Computed values

[r2SCAN meta-GGA] low-density a-InGaZnO4 model with ρ = 5.24 g·cm⁻³, In atom (bonded to 5 O; 3.59 Å from the defect) at an O vacancy holding two H (charge 0; as two H on metals; the missing O was bonded to 2 In and 2 Zn; nearest metals Zn at 2.1 Å, In at 2.2 Å, Zn at 2.6 Å, In at 3.2 Å and Ga at 3.4 Å) (remark: not checked against measurements; a learned potential made the glass; includes a lasting rearrangement of the glass; with the core hole its sign may differ): ΔEB(In 1s, initial state) with respect to the pristine-film In average = -0.18 eV, In 1s binding energy shift in the initial-state approximation, relative to the same atom without the defect = -0.03 eV